Compound; Symmetry; Case; Method; Remark; Result
cubic elemental rhodium (Rh); Fm-3m; F in an interstitial position, under 1 bar each of HF and H2, if no compound forms; RPBE on rescaled r2SCAN geometries; not checked against measurements; "log10 of the solubility in F atoms per host atom (100 °C) -78.6; log10 of the solubility in F atoms per host atom (400 °C) -45.6; log10 of the solubility in F atoms per host atom (800 °C) -30.3"
gas-phase reaction BiH2(OiPr) → BiH2 + OiPr; -; -; CCSD(T)//PBE0-D3(BJ); not checked against measurements; bond dissociation enthalpy at 298 K 240.4 kJ/mol
a-InGaZnO4 (low density, 5.24 g/cc); -; "O atom (bonded to 1 In, 1 Ga and 1 Zn; 3.00 Å from the defect) at an O vacancy (charge +2; the missing O was bonded to 1 In, 1 Ga and 1 Zn; nearest metals Zn at 2.2 Å, Ga at 3.0 Å, Zn at 3.4 Å, In at 3.4 Å and Zn at 3.4 Å)"; r2SCAN; "such values missed their lab check; a learned potential made the glass; the structure isn't a minimum in HSE06; includes a lasting rearrangement of the glass"; "quadrupole coupling C_Q of ¹⁷O 6.24 MHz; field-gradient asymmetry η 0.31"
the gas-phase reaction NbF5(NCMe) → NbF5 + MeCN; -; NCMe: acetonitrile; a collision-limit estimate on ωB97M(2)//PBE0-D3(BJ); not checked against measurements; "log10 of an upper bound on the high-pressure rate constant in s⁻¹ (200 °C) 8.4; log10 of an upper bound on the high-pressure rate constant in s⁻¹ (300 °C) 10.0; log10 of an upper bound on the high-pressure rate constant in s⁻¹ (400 °C) 11.1"
amorphous In-Ga-Zn-O (In:Ga:Zn = 2:1:1); -; "O atom (bonded to 1 In, 1 Ga and 1 Zn; 2.56 Å from the defect) at interstitial H (charge -1; as H on metal; nearest metals Zn at 1.7 Å, Zn at 1.7 Å, In at 2.5 Å, Ga at 3.0 Å and Zn at 3.2 Å)"; r2SCAN; "not checked against measurements; a learned potential made the glass; usually not the lowest form at this charge; without the cell's charged background, about 0.2 eV higher per unit of positive charge; with the core hole its sign may differ"; "initial-state O 1s binding-energy shift (relative to its element's mean in the defect-free film) -0.37 eV; initial-state O 1s binding-energy shift (relative to the same atom without the defect) -0.21 eV"
β-Si3N4; P63/m; Sb on N's site, on the N site with 3 Si neighbours at a mean 1.74 Å, net spin 0 μB at charge -2 and 1 μB at charge -3; r2SCAN; "it has rearranged away from the named sites; one charge is never the lowest (negative U); such values missed their lab check"; "relaxation energy (charge -2, from the geometry of charge -3) 1.06 eV; Huang Rhys factor (charge -2, from the geometry of charge -3) 37; effective phonon energy (charge -2, along the -2/-3 configuration coordinate) 24 meV; relaxation energy (charge -3, from the geometry of charge -2) 0.81 eV; Huang Rhys factor (charge -3, from the geometry of charge -2) 28; effective phonon energy (charge -3, along the -2/-3 configuration coordinate) 23 meV"
the aqueous cleavage of the Si-Cl bond of Si(SiH3)3-Cl (a cluster model of silicon after a halogen's etch) by F⁻; -; 2 further explicit waters, etchant at 1 mol/L, associative path; ωB97M-V/SMD//B3LYP-D4; this method missed its lab check; "Gibbs energy of the reactant complex relative to the separated reactants (25 °C) 25.1 kJ/mol; Gibbs energy of the intermediate relative to the separated reactants (adduct, 25 °C) -40.0 kJ/mol; Gibbs energy of the product complex relative to the separated reactants (25 °C) -51.9 kJ/mol"
dissociative electron capture by gaseous MnH2 to give MnH⁻ and atomic hydrogen; -; -; ωB97M-V//ωB97X-D3(BJ); not checked against measurements; thermochemical threshold energy at 0 K 2.14 eV
4H-SiC; P63mc; O on C's site next to a vacancy of Si, on the hexagonal site of C and the quasi-cubic site of Si, net spin 1 μB at charge -1 and 0 μB at charge -2; HISS; -; "mass-weighted displacement ΔQ between the charge states (-1/-2) 0.80 amu^½ Å; largest displacement of an atom between the charge states (-1/-2) 0.08 Å"
isolated neutral Cl–Ca atom pair; -; lowest electronic state found, head-on collision, by centre-of-mass energy; scalar-relativistic MP2; "not checked against measurements; less sure, as one determinant describes the pair poorly"; distance of closest approach (at 1000 eV) 0.4583 Å
the bcc W(110) / about 10 Å of melt-quenched Ti3SiN4 / bcc W(110) junction; -; the lowest in energy of 3 small samples, listed from the bottom up, close-packed rows parallel; r2SCAN; a learned potential made the glass; "net Bader charge per area of the lower W 5.0 e/nm²; net Bader charge per area of the Ti3SiN4 -8.1 e/nm²; net Bader charge per area of the upper W 3.1 e/nm²"
gas-phase DEA pathway from ZnH(OH) to the fragment anion OH⁻ and its neutral counterpart ZnH; -; -; CCSD(T)//ωB97X-D3(BJ); not checked against measurements; thermochemical threshold energy at 0 K 2.71 eV
C; Fd-3m; interstitial Al, in the lowest form on its migration path; DD-r2SCAN; the same calculation in r2SCAN missed its lab check; "relaxation volume (charge +1, Fermi level at the valence band top) 15.1 Å³; relaxation volume (charge +1, Fermi level at the conduction band bottom) 15.9 Å³"
O-deficient site (V_O) with added H close to the a-SiO2/a-InGaZnO4 interface; -; 2.2 Å into the amorphous InGaZnO4 from interface 2; HSE06; "one site in one model; the passivant doesn't stay bonded at the defect"; "net spin moment (charge state +3) 0.00 μB; length of the H atom's shortest bond, to O (charge state +3) 0.982 Å; intrinsic atomic orbital (IAO) charge of the H atom (charge state +3) 0.39 e"
the gas-phase reaction Sb(SiH3)3 → Sb(SiH3)2 + SiH3; -; -; PBE0-D3(BJ); -; "Sb-Si distance to the leaving ligand in the reactant 2.566 Å; total Wiberg-Mayer bond order to the leaving ligand 1.00; relaxed force constant of the bond that breaks 138 N/m; Bader charge on the leaving ligand in the reactant 0.07 e; electronic dissociation energy to unrelaxed fragments 260 kJ/mol"
CH3O* → HCHO* + H* on the Mo/Si-terminated (110) surface of tetragonal MoSi2; -; -; rev-vdW-DF2; this method missed its lab check; activation barrier from the adsorbed reactant 1.03 eV
a Si dangling bond (backed by three C) near the interface of Al2O3 on 4H-SiC(0001); -; 0.8 Å into the 4H-SiC from interface 1, the Si face, (0001), of 4H-SiC against Al2O3, total charge +1, reaction: Si-H → bare Si + H in a nearby bond; HISS; "one path at one site in one model; no saddle lies above both ends; the same calculation in HSE06 missed its lab check"; energy of the transition state relative to the neutral passivated site alone and a hole at the valence edge of 4H-SiC 2.05 eV
gaseous SbHBr; -; name: bromohydridoantimony; ωB97M-V without VV10//ωB97X-D3(BJ); not checked against measurements; mean static electronic polarizability 9.82 Å³
polar orthorhombic (Pca21) Hf0.5Zr0.5O2 with Si on 6.25% of the cation sites and uncompensated vacancies on 3.12% of the O sites; -; stress-free, one quasi-random Hf15Zr15Si2O62 cell, single domain, axis 1 the long one and 3 along the polarization as counted from fluorite; LDA; "not checked against measurements; functionals disagree widely"; piezoelectric constant e33 -1.25 C/m²
amorphous InGaO_x (In/Ga = 2/1); -; "O atom (bonded to 4 In; 3.19 Å from the defect) at an O vacancy holding two H (charge 0; as two H on metals; the missing O was bonded to 4 In; nearest metals In at 2.1 Å, In at 2.2 Å, In at 2.6 Å, In at 2.6 Å and In at 3.5 Å)"; r2SCAN; "not checked against measurements; a learned potential made the glass; with the core hole its sign may differ"; "initial-state O 1s binding-energy shift (relative to its element's mean in the defect-free film) 0.60 eV; initial-state O 1s binding-energy shift (relative to the same atom without the defect) 0.09 eV"
amorphous In-Ga-Zn oxide (In:Ga:Zn = 1:2:1); -; "O atom (bonded to 1 In and 2 Ga; 3.22 Å from the defect) at an O vacancy (charge +2; the missing O was bonded to 1 In and 2 Ga; nearest metals In at 1.8 Å, Ga at 1.9 Å, Ga at 2.2 Å, Ga at 3.5 Å and Zn at 3.7 Å)"; r2SCAN; "not checked against measurements; a learned potential made the glass; includes a lasting rearrangement of the glass; without the cell's charged background, about 0.2 eV higher per unit of positive charge; with the core hole its sign may differ"; "initial-state O 1s binding-energy shift (relative to its element's mean in the defect-free film) -0.19 eV; initial-state O 1s binding-energy shift (relative to the same atom without the defect) 0.24 eV"
zinc-blende GeSi; F-43m; F on Ge's site; HSE06; -; zero phonon line (electron capture at charge 0) 0.55 eV
amorphous HfO2 surface bearing 6.7 OH groups per nm²; -; "bis(ethylcyclopentadienyl)ruthenium adsorbed on a full inhibitor layer of trimethoxy(propyl)silane (bound by Si(nPr)(OMe)3 + H* → SiC5H13O2* + CH4O; 2.5 per nm²), 1.19 nm² cell"; transition-state theory on ωB97M-V//r2SCAN+rVV10; "not checked against measurements; one patch of a glass that a learned potential made; with estimated vibrations"; "Arrhenius activation energy of molecular desorption (250 °C) 0.77 eV; log10 of the rate constant of molecular desorption in s⁻¹ (150 °C) 9.0; log10 of the rate constant of molecular desorption in s⁻¹ (250 °C) 10.8; log10 of the rate constant of molecular desorption in s⁻¹ (350 °C) 12.0"
strontium- and hafnium-codoped wurtzite GaN, with 4.17% and 4.17% of cation sites occupied, respectively; -; stress-free, one quasi-random Ga44Sr2Hf2N48 cell, single domain; HSE06; the same calculation in r2SCAN+rVV10 missed its lab check; "piezoelectric constant d33 3.9 pm/V; piezoelectric constant d31 -1.8 pm/V; piezoelectric constant d15 -3.4 pm/V; piezoelectric constant d33,f of a clamped film (along c) 2.80 pm/V"
ZnO(0001) (wurtzite, hydroxylated, 5.6 bridging OH/nm²); -; "Al atom (in C2H6Al; bonded to 2 C, and to 2 O of the surface) of reacted AlMe2Cl (split into C2H6Al (on O) and Cl (on Zn)), coverage 0.92 per nm²"; PBEsol ΔSCF on r2SCAN+rVV10 geometries; "its lab check passed, but had no case like this; the slab has an unscreened polarization field; the slab's own field lowers the top's lines by roughly 0.2 eV against the substrate's; its calibration, in a metal, may not carry over; other products may be lower"; core-level Al 2p3/2 binding energy (from the vacuum level of the adsorbate-free surface, calibrated to one measured line) 75.87 eV
alpha-quartz SiO2; P3221; Se on O's site, charge -1, spin 1/2, about C1 symmetry, nucleus: O with 2 Si at 1.61 to 1.62 Å, 4.97 Å from the atom with the most spin; PBEsol on HSE06 geometries; this charge is never the stable one; "isotropic ¹⁷O hyperfine coupling a -18.7 MHz; axial ¹⁷O hyperfine coupling b (A∥ = a + 2b) -1.18 MHz; quadrupole coupling eQVzz/h of ¹⁷O -5.49 MHz; net spin on the atom (in its Voronoi cell) 0.019 electrons"
silicon dangling bond back-bonded to three oxygen atoms near the interface of SiO2 with Si(110); -; 4.3 Å into the amorphous SiO2 from interface 2, total charge 0, reaction: Si• + H2 → Si-H + H; r2SCAN; "one path at one site in one model; the reactants have a lower arrangement; the same calculation in HSE06 missed its lab check"; energy of the initial state relative to the neutral dangling bond alone and H2 in the gas 0.31 eV
clean Mo(110); -; "C atom (bonded to 3 H and C; one of 4 alike) of intact adsorbed SiH3(NiPr2), coverage 0.89 per nm²"; r2SCAN on r2SCAN+rVV10 geometries; at best metastable, as a reacted form is lower; "Bader charge of C (ground state) 0.01 e; Bader charge of C (with the core hole, counting its charge) -1.10 e; adsorbate's gain of Bader electrons with the core hole (which overstates the charge transfer) 0.52; range of the initial-state C 1s shifts over the like atoms (highest less lowest) 0.34 eV"
amorphous Ta2O5 surface bearing 4.7 OH groups per nm²; -; reaction O-H* + Ru(tmm)(CO)3 → O-Ru(CO)3(tmm·H)* (Ru(tmm)(CO)3 = tricarbonyl(trimethylenemethane)ruthenium), 1.27 nm² cell; r2SCAN+rVV10; "not checked against measurements; one patch of a glass that a learned potential made; the slab has a lower form"; reaction energy (from the separated reactants to the adsorbed products) -0.92 eV
bare NiAl(110); -; "surface Ni atom (bonded to 6 Al and 4 Ni, and to Ti of the adsorbate; 0.3 Å below the adsorbate-free surface's top heavy atom) beside intact adsorbed Ti(OMe)4, coverage 1.08 per nm²"; r2SCAN+rVV10; -; "shortest bond length Ni-Al 2.34 Å; longest bond length Ni-Al 2.61 Å; shortest bond length Ni-Ni 2.69 Å; longest bond length Ni-Ni 3.06 Å; bond length Ni-Ti (to the adsorbate) 2.29 Å"
amorphous Al2O3 with 7.2 F per nm²; -; reaction F* + MoOCl4 → Cl* + MoOFCl3, 1.11 nm² cell, gas at 10 Pa; transition-state theory on optB88-vdW//r2SCAN+rVV10; "r2SCAN+rVV10 missed its lab check on sticking probabilities; a lower path may exist; includes a rearrangement of the surface; one patch of a glass that a learned potential made; the slab has a lower form"; "Arrhenius activation energy of the reaction from the adsorbed state (250 °C) 1.00 eV; log10 of the rate constant of the reaction from the adsorbed state in s⁻¹ (250 °C) 2.1"
gaseous BeI2⁻; -; doublet, anion of: beryllium diiodide; ωB97X-D3(BJ); -; zero-point energy 0.062 eV